Relaxed structures from a DFT study of Zr at the coincidence interface of Ir(111) with Ti-terminated TiN(111)

They can include metastable forms and reference structures, such as a clean host or a free molecule. Learned potentials proposed many of the starting structures, and made any amorphous part.

A periodic cell (Ir95N39Ti52Zr), relaxed in r2SCAN with the first 42 atoms held:
187
Lattice="10.8748 0 0 -5.4374 9.4178 0 5.4374 -3.1393 22.7769" pbc="T T T"
N 8.325 -2.415 18.509
N 11.258 -1.698 18.538
N 14.237 -1.001 18.509
N 6.295 -0.256 18.518
N 9.211 0.513 18.538
N 12.149 1.181 18.538
N 10.056 3.412 18.509
N 2.066 4.091 18.518
N 7.945 5.579 18.518
N -0.002 6.277 18.484
N 4.222 1.892 18.575
N 7.121 2.71 18.575
N 4.963 4.812 18.575
Ti 12.946 -2.128 19.702
Ti 5.066 -1.48 19.694
Ti 7.995 -0.733 19.702
Ti 10.873 -0.001 19.678
Ti 2.955 0.66 19.691
Ti 5.984 1.402 19.691
Ti 8.822 2.229 19.691
Ti 11.678 2.857 19.702
Ti 3.658 3.531 19.691
Ti 6.664 4.481 19.691
Ti 9.62 5.127 19.694
Ti 1.621 5.767 19.694
Ti 4.53 6.526 19.691
Ir 9.544 -0.803 21.832
Ir 12.232 -0.751 21.832
Ir 10.843 1.551 21.832
Ir -0.002 6.277 21.841
Ir 4.015 -0.765 21.875
Ir 6.721 -0.771 21.879
Ir 8.104 1.493 21.891
Ir 2.676 1.65 21.891
Ir 9.526 3.86 21.875
Ir 1.407 3.979 21.879
Ir 8.178 6.206 21.879
Ir 2.766 6.319 21.875
Ir 5.526 6.272 21.891
Ir 5.365 1.597 22.014
Ir 6.806 3.848 22.014
Ir 4.136 3.97 22.014
Ir -0.035 1.555 1.374
Ir 2.693 1.566 1.362
Ir 5.45 1.567 1.365
Ir 8.152 1.553 1.365
Ir -1.415 3.919 1.399
Ir 1.308 3.893 1.401
Ir 4.055 3.896 1.361
Ir 6.772 3.939 1.363
Ir 2.728 6.237 1.4
Ir -2.73 6.319 1.396
Ir -0.01 6.277 1.437
Ir 5.43 6.286 1.364
Ir 1.389 8.61 1.398
Ir 4.084 8.617 1.378
Ir -4.091 8.657 1.374
Ir -1.348 8.667 1.403
Ir 1.337 0.772 3.559
Ir 4.062 0.798 3.595
Ir 6.784 0.778 3.593
Ir 9.495 0.773 3.589
Ir -0.036 3.128 3.596
Ir 2.696 3.133 3.591
Ir 5.418 3.135 3.592
Ir 8.124 3.13 3.597
Ir -1.406 5.502 3.578
Ir 1.345 5.474 3.606
Ir 4.09 5.484 3.565
Ir 6.778 5.491 3.591
Ir -0.009 7.85 3.607
Ir 2.717 7.828 3.597
Ir 5.425 7.843 3.591
Ir -2.736 7.865 3.599
Ir 2.691 0.001 5.803
Ir 5.43 0 5.807
Ir 8.15 -0.003 5.812
Ir 10.855 -0.003 5.81
Ir 1.332 2.335 5.808
Ir 4.053 2.346 5.82
Ir 6.779 2.357 5.82
Ir 9.494 2.352 5.817
Ir -0.035 4.695 5.792
Ir 2.698 4.689 5.8
Ir 5.403 4.706 5.809
Ir 8.12 4.716 5.805
Ir 1.344 7.045 5.801
Ir 4.054 7.048 5.809
Ir -1.39 7.061 5.792
Ir 6.758 7.069 5.812
Ir 4.085 -0.769 8.002
Ir 6.809 -0.803 8
Ir 9.495 -0.821 8.049
Ir 12.214 -0.765 8.04
Ir 2.735 1.531 8.026
Ir 10.8 1.532 8.036
Ir 5.426 1.575 8.027
Ir 8.118 1.572 8.042
Ir 4.078 3.891 8.027
Ir 6.742 3.93 8.035
Ir 9.412 3.932 8.011
Ir -0.054 6.294 7.959
Ir 2.699 6.252 8.002
Ir 5.393 6.255 8.038
Ir 8.104 6.306 8.001
Zr 1.311 3.877 8.098
Ir -1.417 5.543 10.169
Ir 0.021 7.822 10.161
Ir 6.813 0.742 10.297
Ir 1.292 0.8 10.349
Ir 4.118 0.756 10.302
Ir 8.077 3.187 10.316
Ir 1.222 5.45 10.281
Ir 3.966 5.423 10.307
Ir 6.735 5.543 10.307
Ir 2.709 7.759 10.299
Ir -2.703 7.915 10.283
Ir 5.426 7.86 10.344
Ir 9.468 0.729 10.361
Ir 2.664 3.064 10.381
Ir 5.397 3.134 10.361
Ir 10.692 3.102 10.37
Ti 4.911 -1.408 12.498
Ti 7.934 -0.663 12.503
Ti 10.881 0.003 12.508
Ti 2.884 0.729 12.489
Ti 5.816 1.48 12.493
Ti 8.812 2.133 12.499
Ti 0.925 2.907 12.512
Ti 3.828 3.656 12.522
Ti 6.701 4.286 12.499
Ti 9.675 4.947 12.506
Ti 1.805 5.871 12.532
Ti 4.65 6.551 12.479
Ti 7.499 7.18 12.492
N 9.609 -1.188 13.649
N 12.542 -0.518 13.646
N 0.485 4.604 13.643
N -1.673 6.711 13.612
N 1.227 7.524 13.617
N 4.586 0.254 13.666
N 7.519 1 13.677
N 10.497 1.697 13.654
N 2.558 2.41 13.69
N 5.449 3.139 13.712
N 8.38 3.842 13.67
N 3.386 5.323 13.691
N 6.267 6.003 13.681
Ti 6.271 -0.229 14.847
Ti 7.955 5.541 14.844
Ti 0.009 6.281 14.82
Ti 11.286 -1.698 14.867
Ti 3.338 -0.98 14.852
Ti 9.21 0.498 14.874
Ti 12.148 1.195 14.874
Ti 4.197 1.923 14.867
Ti 7.122 2.667 14.865
Ti 10.062 3.373 14.864
Ti 2.113 4.104 14.866
Ti 5.024 4.831 14.871
Ti 2.94 7.022 14.863
N 12.962 -2.186 16.088
N 5.019 -1.451 16.077
N 7.944 -0.711 16.09
N 10.879 -0.002 16.095
N 2.938 0.708 16.102
N 5.864 1.452 16.115
N 8.796 2.184 16.102
N 11.731 2.894 16.094
N 3.774 3.615 16.12
N 6.695 4.347 16.116
N 9.629 5.071 16.078
N 1.677 5.801 16.083
N 4.593 6.521 16.105
Ti 6.688 -1.926 17.326
Ti 9.609 -1.199 17.317
Ti 12.548 -0.502 17.318
Ti 4.612 0.229 17.342
Ti 7.544 0.977 17.333
Ti 10.473 1.695 17.319
Ti 2.512 2.394 17.337
Ti 8.368 3.876 17.344
Ti 0.427 4.589 17.329
Ti 3.335 5.306 17.345
Ti 6.26 6.043 17.333
Ti 9.199 6.751 17.328
Ti 5.438 3.137 17.38

A periodic cell (Ir95N39Ti52Zr), relaxed in r2SCAN with the first 42 atoms held:
187
Lattice="10.8748 0 0 -5.4374 9.4178 0 5.4374 -3.1393 22.7769" pbc="T T T"
N 8.325 -2.415 18.509
N 11.258 -1.698 18.538
N 14.237 -1.001 18.509
N 6.295 -0.256 18.518
N 9.211 0.513 18.538
N 12.149 1.181 18.538
N 10.056 3.412 18.509
N 2.066 4.091 18.518
N 7.945 5.579 18.518
N -0.002 6.277 18.484
N 4.222 1.892 18.575
N 7.121 2.71 18.575
N 4.963 4.812 18.575
Ti 12.946 -2.128 19.702
Ti 5.066 -1.48 19.694
Ti 7.995 -0.733 19.702
Ti 10.873 -0.001 19.678
Ti 2.955 0.66 19.691
Ti 5.984 1.402 19.691
Ti 8.822 2.229 19.691
Ti 11.678 2.857 19.702
Ti 3.658 3.531 19.691
Ti 6.664 4.481 19.691
Ti 9.62 5.127 19.694
Ti 1.621 5.767 19.694
Ti 4.53 6.526 19.691
Ir 9.544 -0.803 21.832
Ir 12.232 -0.751 21.832
Ir 10.843 1.551 21.832
Ir -0.002 6.277 21.841
Ir 4.015 -0.765 21.875
Ir 6.721 -0.771 21.879
Ir 8.104 1.493 21.891
Ir 2.676 1.65 21.891
Ir 9.526 3.86 21.875
Ir 1.407 3.979 21.879
Ir 8.178 6.206 21.879
Ir 2.766 6.319 21.875
Ir 5.526 6.272 21.891
Ir 5.365 1.597 22.014
Ir 6.806 3.848 22.014
Ir 4.136 3.97 22.014
Ir -0.027 1.562 1.375
Ir 2.701 1.572 1.365
Ir 5.457 1.573 1.365
Ir 8.157 1.56 1.365
Ir -1.41 3.926 1.401
Ir 1.318 3.899 1.393
Ir 4.064 3.902 1.366
Ir 6.778 3.945 1.365
Ir 2.737 6.24 1.401
Ir -2.728 6.326 1.395
Ir -0.004 6.28 1.441
Ir 5.44 6.291 1.367
Ir 1.395 8.615 1.394
Ir 4.092 8.62 1.375
Ir -4.08 8.658 1.376
Ir -1.341 8.673 1.399
Ir 1.349 0.798 3.592
Ir 4.076 0.802 3.597
Ir 6.795 0.785 3.595
Ir 9.504 0.78 3.592
Ir -0.027 3.116 3.567
Ir 2.709 3.142 3.594
Ir 5.432 3.143 3.59
Ir 8.137 3.139 3.598
Ir -1.376 5.502 3.605
Ir 1.355 5.485 3.604
Ir 4.083 5.487 3.597
Ir 6.793 5.5 3.594
Ir 2.748 7.846 3.567
Ir -2.738 7.884 3.568
Ir 0.003 7.859 3.603
Ir 5.441 7.85 3.592
Ir 2.714 0.001 5.808
Ir 5.449 0.006 5.811
Ir 8.164 0.004 5.804
Ir 10.868 0.005 5.821
Ir 1.344 2.347 5.806
Ir 4.073 2.35 5.819
Ir 6.797 2.366 5.819
Ir 9.51 2.364 5.808
Ir -0.014 4.699 5.79
Ir 2.705 4.696 5.811
Ir 5.422 4.716 5.819
Ir 8.138 4.73 5.812
Ir -1.376 7.082 5.79
Ir 1.367 7.069 5.788
Ir 4.066 7.068 5.807
Ir 6.782 7.083 5.806
Ir 9.518 -0.803 8.043
Ir 12.242 -0.758 8.044
Ir 4.091 -0.721 8.01
Ir 6.847 -0.746 7.997
Ir 2.727 1.575 8.045
Ir 5.455 1.584 8.025
Ir 8.143 1.593 8.043
Ir 10.841 1.581 8.044
Ir 1.349 3.867 8
Ir 4.064 3.906 8.025
Ir 6.77 3.948 8.026
Ir 9.449 3.923 8.011
Ir 2.745 6.237 8.007
Zr -0.012 6.287 8.036
Ir 5.415 6.272 8.042
Ir 8.09 6.32 7.999
Ir 1.304 5.435 10.246
Ir 0.067 7.862 10.244
Ir 4.135 0.793 10.305
Ir 6.851 0.782 10.308
Ir 9.504 0.76 10.347
Ir 2.669 3.102 10.312
Ir 5.43 3.148 10.342
Ir -0.097 3.165 10.291
Ir 8.115 3.208 10.306
Ir 4.027 5.446 10.303
Ir -1.416 5.572 10.251
Ir 6.759 5.56 10.313
Ir 2.733 7.772 10.284
Ir -2.669 7.927 10.292
Ir 5.457 7.872 10.349
Ir 1.322 0.812 10.352
Ti 4.885 -1.437 12.531
Ti 7.916 -0.664 12.495
Ti 10.874 -0.008 12.506
Ti 2.879 0.722 12.488
Ti 5.802 1.471 12.494
Ti 8.8 2.126 12.486
Ti 0.906 2.883 12.497
Ti 3.813 3.644 12.495
Ti 6.695 4.283 12.495
Ti 9.67 4.934 12.528
Ti 1.766 5.888 12.529
Ti 4.634 6.549 12.488
Ti 7.489 7.176 12.494
N 9.596 -1.188 13.647
N 12.534 -0.523 13.648
N 10.489 1.691 13.648
N 0.479 4.591 13.635
N -1.694 6.698 13.636
N 1.218 7.523 13.632
N 4.575 0.246 13.672
N 7.508 0.995 13.677
N 2.547 2.408 13.678
N 5.437 3.134 13.702
N 8.368 3.832 13.674
N 3.371 5.321 13.676
N 6.255 5.998 13.68
Ti 6.262 -0.235 14.848
Ti 0 6.272 14.831
Ti 11.276 -1.701 14.869
Ti 3.325 -0.981 14.866
Ti 9.202 0.495 14.867
Ti 12.141 1.192 14.869
Ti 4.188 1.922 14.863
Ti 7.111 2.66 14.862
Ti 10.055 3.364 14.866
Ti 2.106 4.103 14.851
Ti 5.012 4.823 14.863
Ti 7.942 5.534 14.85
Ti 2.929 7.02 14.864
N 12.953 -2.19 16.091
N 5.013 -1.455 16.082
N 7.94 -0.712 16.09
N 10.873 -0.004 16.094
N 2.932 0.708 16.102
N 5.857 1.45 16.114
N 8.79 2.181 16.101
N 11.727 2.891 16.091
N 3.767 3.613 16.115
N 6.685 4.342 16.115
N 9.623 5.065 16.082
N 1.672 5.797 16.082
N 4.586 6.517 16.102
Ti 6.685 -1.928 17.33
Ti 9.606 -1.2 17.319
Ti 12.544 -0.502 17.319
Ti 4.61 0.23 17.343
Ti 7.543 0.976 17.331
Ti 10.47 1.692 17.317
Ti 2.509 2.392 17.332
Ti 8.365 3.874 17.344
Ti 0.426 4.587 17.33
Ti 3.334 5.305 17.343
Ti 6.255 6.042 17.332
Ti 9.197 6.749 17.331
Ti 5.436 3.137 17.38

A periodic cell (Ir95N39Ti52Zr), relaxed in r2SCAN with the first 42 atoms held:
187
Lattice="10.8748 0 0 -5.4374 9.4178 0 5.4374 -3.1393 22.7769" pbc="T T T"
N 8.325 -2.415 18.509
N 11.258 -1.698 18.538
N 14.237 -1.001 18.509
N 6.295 -0.256 18.518
N 9.211 0.513 18.538
N 12.149 1.181 18.538
N 10.056 3.412 18.509
N 2.066 4.091 18.518
N 7.945 5.579 18.518
N -0.002 6.277 18.484
N 4.222 1.892 18.575
N 7.121 2.71 18.575
N 4.963 4.812 18.575
Ti 12.946 -2.128 19.702
Ti 5.066 -1.48 19.694
Ti 7.995 -0.733 19.702
Ti 10.873 -0.001 19.678
Ti 2.955 0.66 19.691
Ti 5.984 1.402 19.691
Ti 8.822 2.229 19.691
Ti 11.678 2.857 19.702
Ti 3.658 3.531 19.691
Ti 6.664 4.481 19.691
Ti 9.62 5.127 19.694
Ti 1.621 5.767 19.694
Ti 4.53 6.526 19.691
Ir 9.544 -0.803 21.832
Ir 12.232 -0.751 21.832
Ir 10.843 1.551 21.832
Ir -0.002 6.277 21.841
Ir 4.015 -0.765 21.875
Ir 6.721 -0.771 21.879
Ir 8.104 1.493 21.891
Ir 2.676 1.65 21.891
Ir 9.526 3.86 21.875
Ir 1.407 3.979 21.879
Ir 8.178 6.206 21.879
Ir 2.766 6.319 21.875
Ir 5.526 6.272 21.891
Ir 5.365 1.597 22.014
Ir 6.806 3.848 22.014
Ir 4.136 3.97 22.014
Ir -0.028 1.565 1.373
Ir 2.699 1.576 1.361
Ir 5.457 1.576 1.36
Ir 8.159 1.563 1.361
Ir -1.41 3.928 1.398
Ir 1.316 3.904 1.395
Ir 4.062 3.907 1.363
Ir 6.778 3.95 1.36
Ir 2.737 6.248 1.4
Ir -2.728 6.33 1.402
Ir -0.004 6.285 1.436
Ir 5.44 6.298 1.362
Ir 1.395 8.619 1.394
Ir 4.093 8.626 1.374
Ir -4.083 8.664 1.373
Ir -1.343 8.676 1.397
Ir 1.345 0.806 3.578
Ir 4.077 0.814 3.585
Ir 6.796 0.795 3.59
Ir 9.504 0.788 3.585
Ir -0.027 3.141 3.59
Ir 2.709 3.148 3.593
Ir 5.431 3.149 3.582
Ir 8.134 3.142 3.591
Ir -1.379 5.509 3.595
Ir 1.359 5.494 3.598
Ir 4.081 5.494 3.587
Ir 6.789 5.507 3.583
Ir 2.729 7.848 3.594
Ir -2.724 7.882 3.586
Ir 0.005 7.871 3.6
Ir 5.436 7.862 3.583
Ir 2.708 0.001 5.769
Ir 5.445 0.026 5.803
Ir 8.165 0.02 5.806
Ir 10.868 0.018 5.816
Ir 1.348 2.358 5.804
Ir 4.075 2.366 5.81
Ir 6.792 2.378 5.813
Ir 9.507 2.371 5.811
Ir -0.035 4.729 5.761
Ir 2.71 4.703 5.801
Ir 5.441 4.734 5.778
Ir 8.132 4.736 5.801
Ir -1.38 7.092 5.781
Ir 1.362 7.075 5.792
Ir 4.071 7.074 5.81
Ir 6.778 7.087 5.795
Ir -0.028 6.303 7.94
Ir 6.828 -0.762 7.997
Ir 9.521 -0.788 8.043
Ir 4.098 -0.739 7.992
Ir 12.235 -0.748 8.029
Ir 2.722 1.567 8.001
Ir 5.448 1.599 8.025
Ir 8.143 1.603 8.04
Ir 10.845 1.593 8.047
Ir 1.309 3.924 7.994
Ir 4.089 3.926 8.014
Ir 6.768 3.954 8.023
Ir 9.468 3.963 8.002
Ir 2.707 6.253 8.001
Ir 5.42 6.279 8.027
Ir 8.118 6.333 8
Zr 2.655 3.144 10.178
Ir 1.255 5.525 10.15
Ir -1.382 5.589 10.165
Ir 0.04 7.86 10.162
Ir 4.156 0.783 10.307
Ir 6.846 0.794 10.306
Ir 9.509 0.771 10.35
Ir -0.132 3.172 10.333
Ir 8.121 3.239 10.311
Ir 4.026 5.489 10.293
Ir 6.761 5.571 10.311
Ir 2.735 7.794 10.28
Ir -2.683 7.957 10.295
Ir 1.308 0.801 10.354
Ir 5.463 3.157 10.361
Ir 5.453 7.883 10.371
Ti 4.909 -1.434 12.502
Ti 7.915 -0.675 12.495
Ti 10.863 -0.022 12.523
Ti 2.87 0.699 12.489
Ti 5.807 1.469 12.501
Ti 8.785 2.115 12.483
Ti 6.701 4.287 12.506
Ti 9.649 4.924 12.495
Ti 1.8 5.823 12.488
Ti 4.647 6.546 12.503
Ti 7.497 7.173 12.491
Ti 0.857 2.857 12.56
Ti 3.852 3.654 12.617
N 0.471 4.588 13.63
N -1.68 6.693 13.614
N 1.225 7.496 13.607
N 9.593 -1.197 13.656
N 12.533 -0.534 13.657
N 4.579 0.232 13.67
N 7.506 0.985 13.683
N 10.472 1.679 13.669
N 2.554 2.399 13.689
N 5.449 3.127 13.728
N 8.369 3.827 13.676
N 3.384 5.322 13.701
N 6.264 5.999 13.689
Ti 6.268 -0.245 14.847
Ti 7.95 5.536 14.849
Ti 0.006 6.264 14.811
Ti 11.281 -1.707 14.879
Ti 3.335 -0.995 14.858
Ti 9.197 0.49 14.874
Ti 12.156 1.191 14.869
Ti 4.185 1.901 14.878
Ti 7.11 2.658 14.869
Ti 10.041 3.364 14.871
Ti 2.103 4.092 14.871
Ti 5.025 4.824 14.892
Ti 2.929 7.004 14.852
N 12.959 -2.193 16.092
N 5.017 -1.463 16.076
N 7.939 -0.721 16.09
N 10.874 -0.006 16.096
N 2.934 0.7 16.105
N 5.859 1.442 16.117
N 8.789 2.176 16.106
N 11.724 2.887 16.098
N 3.768 3.608 16.124
N 6.694 4.341 16.122
N 9.625 5.065 16.08
N 1.67 5.793 16.081
N 4.587 6.519 16.109
Ti 6.685 -1.93 17.326
Ti 9.603 -1.203 17.324
Ti 12.546 -0.505 17.32
Ti 4.612 0.225 17.345
Ti 7.542 0.973 17.335
Ti 10.472 1.69 17.32
Ti 2.508 2.391 17.34
Ti 8.365 3.874 17.345
Ti 0.425 4.586 17.33
Ti 3.332 5.306 17.347
Ti 6.259 6.041 17.335
Ti 9.2 6.747 17.328
Ti 5.436 3.133 17.384

A slab (Ir95N39Ti52Zr, net moment 8.3 μB), relaxed in r2SCAN with the first 42 atoms held:
187
Lattice="10.8748 0 0 -5.4374 9.4178 0 0 0 33.45" pbc="T T F"
N 9.21 0.513 12.511
N 1.273 1.18 12.511
N 4.221 1.892 12.548
N 7.12 2.71 12.548
N -0.82 3.412 12.482
N 2.065 4.091 12.491
N 4.962 4.812 12.548
N -2.931 5.579 12.491
N -0.003 6.277 12.458
N 2.887 7.002 12.482
N 5.82 7.72 12.511
N -2.076 8.417 12.482
N 0.857 9.162 12.491
Ti 2.953 0.66 13.664
Ti 5.983 1.402 13.664
Ti 8.821 2.228 13.664
Ti 0.802 2.857 13.676
Ti 3.657 3.531 13.664
Ti 6.663 4.481 13.664
Ti -1.256 5.127 13.667
Ti 1.619 5.767 13.667
Ti 4.529 6.525 13.664
Ti -3.367 7.29 13.676
Ti -0.372 7.937 13.667
Ti 2.556 8.684 13.676
Ti 5.435 9.417 13.651
Ir -0.034 1.551 15.805
Ir -1.351 3.859 15.848
Ir -0.003 6.277 15.814
Ir 2.764 6.319 15.848
Ir 4.106 8.614 15.805
Ir -4.081 8.667 15.805
Ir -1.423 8.653 15.848
Ir 8.103 1.493 15.865
Ir 2.675 1.649 15.865
Ir 1.406 3.979 15.853
Ir -2.698 6.206 15.853
Ir 5.525 6.271 15.865
Ir 1.283 8.647 15.853
Ir 5.364 1.596 15.988
Ir 6.804 3.847 15.988
Ir 4.135 3.97 15.988
Ti 2.924 0.724 6.503
Ti 5.852 1.449 6.509
Ti 8.778 2.171 6.503
Ti 0.834 2.896 6.502
Ti 3.762 3.62 6.509
Ti 6.687 4.344 6.509
Ti -1.259 5.067 6.503
Ti 1.672 5.795 6.503
Ti 4.598 6.518 6.503
Ti -3.351 7.243 6.502
Ti -0.424 7.969 6.503
Ti 2.506 8.693 6.502
Ti 5.434 9.417 6.5
N 4.599 0.241 7.615
N 7.526 0.968 7.615
N -0.42 1.69 7.61
N 2.51 2.411 7.615
N 5.434 3.138 7.619
N 8.36 3.863 7.615
N 0.416 4.585 7.61
N 3.343 5.31 7.615
N 6.267 6.034 7.615
N -1.678 6.76 7.61
N 1.252 7.486 7.61
N 4.178 8.21 7.61
N -3.768 8.931 7.61
Ti 9.199 0.485 8.817
Ti 1.255 1.204 8.817
Ti 4.184 1.93 8.829
Ti 7.106 2.66 8.829
Ti -0.842 3.381 8.82
Ti 2.087 4.098 8.818
Ti 5.013 4.824 8.829
Ti -2.935 5.556 8.818
Ti -0.003 6.277 8.812
Ti 2.925 6.998 8.82
Ti 5.85 7.725 8.817
Ti -2.091 8.452 8.82
Ti 0.839 9.177 8.818
N 2.929 0.716 10.066
N 5.856 1.452 10.076
N 8.784 2.179 10.066
N 0.84 2.892 10.06
N 3.763 3.615 10.076
N 6.683 4.346 10.075
N -1.259 5.07 10.055
N 1.67 5.793 10.054
N 4.589 6.518 10.066
N -3.356 7.239 10.06
N -0.421 7.968 10.055
N 2.506 8.7 10.06
N 5.434 9.416 10.063
Ti 4.613 0.233 11.319
Ti 7.543 0.978 11.312
Ti -0.409 1.695 11.296
Ti 2.509 2.392 11.312
Ti 8.36 3.878 11.319
Ti 0.423 4.585 11.31
Ti 3.329 5.301 11.319
Ti 6.251 6.043 11.312
Ti -1.68 6.753 11.309
Ti 1.249 7.491 11.309
Ti 4.168 8.217 11.297
Ti -3.768 8.919 11.296
Ti 5.434 3.138 11.352
Ir 1.344 0.803 18.113
Ir 9.502 0.763 18.112
Ir 0.005 3.151 18.119
Ir -1.344 5.479 18.135
Ir 6.834 5.472 18.148
Ir -2.714 7.832 18.116
Ir -0.025 7.838 18.135
Ir 2.699 7.849 18.117
Ir 5.457 7.848 18.113
Ir 4.032 0.782 18.153
Ir 6.756 0.76 18.151
Ir 5.436 3.137 18.193
Ir 8.175 3.102 18.155
Ir 2.714 3.181 18.151
Ir 1.357 5.516 18.152
Ir 4.096 5.53 18.155
Ir 8.152 0.004 20.342
Ir 9.521 2.338 20.344
Ir 1.359 2.35 20.337
Ir 0.005 4.703 20.348
Ir -1.373 7.056 20.339
Ir 1.354 7.075 20.348
Ir 4.083 7.08 20.34
Ir 6.795 7.06 20.341
Ir -2.738 9.412 20.343
Ir 5.436 9.416 20.332
Ir 5.415 0 20.353
Ir 6.796 2.344 20.375
Ir 4.071 2.353 20.363
Ir 2.727 4.724 20.358
Ir 5.447 4.712 20.363
Ir 8.161 4.691 20.352
Ir -1.348 3.926 22.546
Ir 1.358 8.62 22.547
Ir -0.006 1.567 22.577
Ir 2.717 1.567 22.579
Ir 5.439 1.568 22.593
Ir 8.153 1.568 22.592
Ir 1.357 3.92 22.564
Ir 4.064 3.931 22.555
Ir 6.797 3.917 22.591
Ir -2.722 6.273 22.571
Ir -0.004 6.278 22.557
Ir 2.718 6.281 22.564
Ir 5.436 6.277 22.578
Ir -4.083 8.632 22.58
Ir -1.362 8.633 22.571
Ir 4.074 8.637 22.577
Ir 1.357 0.786 24.785
Ir 4.092 0.792 24.791
Ir 6.795 0.803 24.842
Ir 9.499 0.791 24.795
Ir -0.005 3.148 24.762
Ir 2.72 3.149 24.761
Ir 5.453 3.128 24.844
Ir 8.139 3.126 24.842
Ir -1.353 5.481 24.758
Ir 1.357 5.494 24.781
Ir 4.069 5.486 24.762
Ir 6.797 5.472 24.79
Ir -2.718 7.842 24.781
Ir 0.007 7.844 24.758
Ir 2.703 7.847 24.761
Ir 5.432 7.846 24.785
Ir -0.013 4.698 26.941
Ir 2.73 4.702 26.942
Ir 1.358 7.077 26.941
Ir 2.719 -0.001 26.956
Ir -1.296 2.326 26.957
Ir 4.013 2.326 26.957
Ir 1.36 2.357 26.966
Ir -2.712 4.773 26.956
Ir 5.428 4.777 26.956
Ir -1.358 7.058 26.961
Ir 4.071 7.06 26.965
Ir 6.794 7.059 26.956
Ir -0.057 9.375 26.955
Ir 2.771 9.376 26.958
Ir 5.436 9.416 26.958
Zr 6.794 2.352 27.285
